We ran r²SCAN on the (Hf(Si) + Mg(Si)) complex in β-N4Si3 (charge 0, C1 symmetry, local vibrational mode: the 2nd highest of 4, mostly of atoms other than the defect's Mg) (remark: may lie within the host's longitudinal optical band) and found that its change in harmonic vibrational frequency upon ¹⁵N labeling of one ¹⁴N located 1.92 Å from the Mg of the defect is -17.5 cm^-1. When the (Mg(Zn) + H(i)) complex in wurtzite OZn in P63mc, #186 (charge +1, Cs symmetry, local vibrational mode: the 2nd highest of 7 found about its light atoms, a bend or wag of H across its bond to O) is calculated with r²SCAN, the change in harmonic vibrational frequency on ¹⁸O labelling of one ¹⁶O lying 0.97 Å from the H of the defect is -4.7 cm^-1. When C on Si's site next to interstitial Co in diamond cubic Si in Fd-3m (charge 0, C2v symmetry, local vibrational mode: the highest of 3 found about its light atoms) is calculated with r²SCAN (remark: further local modes may be missing), the change in harmonic wavenumber when the defect's carbon-12 atom is replaced by carbon-13 is -20.2 cm^-1 and the ²⁸Si→³⁰Si isotope shift of the harmonic frequency for one Si atom 1.98 Å from the defect's C is -1.8 cm^-1. When the (Ca(Hf) + H(i)) complex in baddeleyite-type HfO2 (charge -1, C1 symmetry, local vibrational mode: the highest of 3, mainly a stretch of O-H) is calculated with r²SCAN (remark: rough, as the stretch pulls hard on its neighbours), the H→D isotope shift of the defect's harmonic vibrational frequency is -857.7 cm^-1, the harmonic frequency ratio r = ω(H)/ω(D) for deuterium substitution of the defect's hydrogen is 1.371 and the change in harmonic vibrational frequency on ¹⁸O labelling of one ¹⁶O lying 0.99 Å from the H of the defect is -10.9 cm^-1. When the (C(Si) + V(Si)) complex in 4H-CSi (4H polytype, charge -1, Cs symmetry, local vibrational mode: the 2nd highest of 3, in a phonon gap) is calculated with r²SCAN (remark: its lab check passed, but had no case like this; the ground state's spin is unsure), the change in harmonic wavenumber when the defect's carbon-12 atom is replaced by carbon-13 is -4.3 cm^-1 and the ¹²C→¹³C isotope shift of the harmonic frequency for one C atom 1.68 Å from the defect's C is -11.9 cm^-1. When the (C(O) + H(i)) complex in bixbyite In2O3 (charge -1, C1 symmetry, local vibrational mode: the 3rd highest of 4, an asymmetric In-C-In stretch) is calculated with r²SCAN (remark: its lab check passed, but had no case like this), the change in harmonic wavenumber when the defect's carbon-12 atom is replaced by carbon-13 is -20.0 cm^-1. We ran r²SCAN on the (C(S) + Ti(Mo)) complex in 2H-MoS2 in P63/mmc, #194 (2H polytype, at the measured lattice, charge -1, Cs symmetry, local vibrational mode: the 3rd highest of 3) (remark: may lie within the host's longitudinal optical band) and found that its change in harmonic wavenumber when the defect's carbon-12 atom is replaced by carbon-13 is -10.4 cm^-1 and its isotope shift of the harmonic wavenumber (⁴⁶Ti in place of ⁴⁸Ti at a Ti 2.04 Å from the defect's C) is 1.7 cm-1. We ran r²SCAN on the (Be(Ga) + H(i)) complex in wurtzite GaN (charge 0, C3v symmetry, local vibrational mode: the 3rd highest of 5, in a phonon gap) (remark: its lab check passed, but had no case like this) and found that its H→D isotope shift of the defect's harmonic vibrational frequency is -5.5 cm^-1, its harmonic frequency ratio r = ω(H)/ω(D) for deuterium substitution of the defect's hydrogen is 1.011 and its change in harmonic vibrational frequency upon ¹⁵N labeling of one ¹⁴N located 1.01 Å from the H of the defect is -6.8 cm^-1. We ran r²SCAN on the (B(Mg) + H(i)) complex in rocksalt MgO (charge 0, C3v symmetry, local vibrational mode: the 4th highest of 4, 2-fold degenerate) (remark: its lab check passed, but had no case like this) and found that its isotopic shift Δν in the harmonic approximation (¹⁰B relative to ¹¹B at the B atom of the defect) is 20.6 cm^-1. When the (Cl(O) + H(i)) complex in m-O2Zr (charge 0, at a 3-fold site of O, C1 symmetry, local vibrational mode: the highest of 3) is calculated with r²SCAN, the H→D isotope shift of the defect's harmonic vibrational frequency is -434.2 cm^-1 and the harmonic frequency ratio r = ω(H)/ω(D) for deuterium substitution of the defect's hydrogen is 1.398. We ran r²SCAN on the O(i) defect in beta-Ga2O3 (charge 0, at a 3-fold site of O, C1 symmetry, local vibrational mode: the only one, mainly a stretch of O-O) (remark: its lab check passed, but had no case like this) and found that its harmonic wavenumber shift Δν on substituting ¹⁸O for ¹⁶O at the defect's oxygen site is -29.2 cm^-1 and its Δω_harm (¹⁶O → ¹⁸O, one O at 1.45 Å from the defect O) is -27.0 cm^-1. We ran r²SCAN on the (C(Si) + O(i)) complex in alpha-quartz O2Si (charge 0, C1 symmetry, local vibrational mode: the 2nd highest of 5, in a phonon gap) (remark: its lab check passed, but had no case like this) and found that its change in harmonic wavenumber when the defect's carbon-12 atom is replaced by carbon-13 is -19.0 cm^-1. We ran r²SCAN on the (C(O) + Zr(Al)) complex in alpha-Al2O3 in R-3c, #167 (charge -1, C1 symmetry, local vibrational mode: the highest of 2) (remark: its lab check passed, but had no case like this) and found that its change in harmonic wavenumber when the defect's carbon-12 atom is replaced by carbon-13 is -34.1 cm^-1. When interstitial H next to interstitial H in Cu2O in Pn-3m (charge 0, C1 symmetry, local vibrational mode: the 5th highest of 6 found about its light atoms, a bend or wag of H across its bonds to Cu and Cu) is calculated with r²SCAN (remark: the structure may be metastable in r2SCAN; the defect has a further local mode, which wasn't calculated), the change in harmonic vibrational frequency on ¹⁸O labelling of one ¹⁶O lying 0.98 Å from the H of the defect is -5.3 cm^-1. We ran r²SCAN on the (V(As) + H(i)) complex in CuAu-I ordered As2GaIn (In and Ga in alternate (001) planes (the real alloy is mostly random), charge 0, Cs symmetry, local vibrational mode: the highest of 3, mainly a stretch of Ga-H) (remark: the structure may be metastable in r2SCAN) and found that its H→D isotope shift of the defect's harmonic vibrational frequency is -542.2 cm^-1 and its harmonic frequency ratio r = ω(H)/ω(D) for deuterium substitution of the defect's hydrogen is 1.405. We ran r²SCAN on the (H(i) + H(i)) complex in zincblende GeSi (an ordered alloy, charge 0, C2v symmetry, local vibrational mode: the 3rd highest of 4, mainly a rattling of the whole H2 molecule) and found that its change in harmonic vibrational wavenumber upon substituting deuterium for both hydrogen atoms in the defect is -194.9 cm^-1 and its harmonic frequency ratio r = ω(H,H)/ω(D,D) for the doubly deuterated defect is 1.391. When the (H(i) + O(i)) complex in monoclinic GaInO4Zn in P2/m, #10 (Ga and Zn ordered in rows, charge -1, C1 but nearly Cs symmetry, local vibrational mode: the 4th highest of 4 found about its light atoms) is calculated with r²SCAN (remark: its lab check passed, but had no case like this; the defect has a further local mode, which wasn't calculated), the harmonic wavenumber shift Δν on substituting ¹⁸O for ¹⁶O at the defect's oxygen site is -3.4 cm^-1. We ran r²SCAN on the O(i) defect in ZB AsGa (charge 0, C1 symmetry, local vibrational mode: the 2nd highest of 2) and found that its harmonic wavenumber shift Δν on substituting ¹⁸O for ¹⁶O at the defect's oxygen site is -13.5 cm^-1. We ran r²SCAN on the (Ga(Hf) + N(O)) complex in monoclinic HfO4Zr in Pc, #7 (polar orthorhombic phase, Hf and Zr in alternate (001) planes, charge +2, at a 4-fold site of O, C1 symmetry, local vibrational mode: the only one) (remark: its lab check passed, but had no case like this) and found that its harmonic ¹⁴N → ¹⁵N isotope shift for the defect N atom is -18.7 cm^-1 and its change in harmonic vibrational frequency on ¹⁸O labelling of one ¹⁶O lying 1.43 Å from the N of the defect is -13.2 cm^-1. We ran r²SCAN on the (N(Se) + H(i)) complex in zincblende SeZn (charge 0, C3v symmetry, local vibrational mode: the 2nd highest of 4, a bend or wag of H across its bond to N, 2-fold degenerate) and found that its harmonic ¹⁴N → ¹⁵N isotope shift for the defect N atom is -2.6 cm^-1. When the (O(N) + H(i)) complex in wurtzite AlN in P63mc, #186 (charge 0, Cs symmetry, local vibrational mode: the 2nd highest of 3) is calculated with r²SCAN, the H→D isotope shift of the defect's harmonic vibrational frequency is -421.8 cm^-1 and the harmonic frequency ratio r = ω(H)/ω(D) for deuterium substitution of the defect's hydrogen is 1.381. When the C(Ge) defect in α-Ge (at the measured lattice, charge 0, Td symmetry, local vibrational mode: the only one, 3-fold degenerate) is calculated with r²SCAN, the change in harmonic wavenumber when the defect's carbon-12 atom is replaced by carbon-13 is -18.8 cm^-1. We ran r²SCAN on the (N(O) + H(i)) complex in anatase (O2Ti) (charge 0, Cs symmetry, local vibrational mode: the highest of 2, mainly a stretch of N-H) and found that its H→D isotope shift of the defect's harmonic vibrational frequency is -911.8 cm^-1, its harmonic frequency ratio r = ω(H)/ω(D) for deuterium substitution of the defect's hydrogen is 1.372 and its harmonic ¹⁴N → ¹⁵N isotope shift for the defect N atom is -6.9 cm^-1. When interstitial C next to interstitial H in C in Fd-3m (charge -1, Cs symmetry, local vibrational mode: the 3rd highest of 7 found about its light atoms, a bend or wag of H across its bond to C) is calculated with r²SCAN, the change in harmonic wavenumber when the defect's carbon-12 atom is replaced by carbon-13 is -6.6 cm^-1 and the ¹²C→¹³C isotope shift of the harmonic frequency for one C atom 1.31 Å from the defect's C is -8.2 cm^-1.